Calculations on MnFeSi2 in P4/mmm with OFR2 yield a volume per atom of 10 Å3/atom.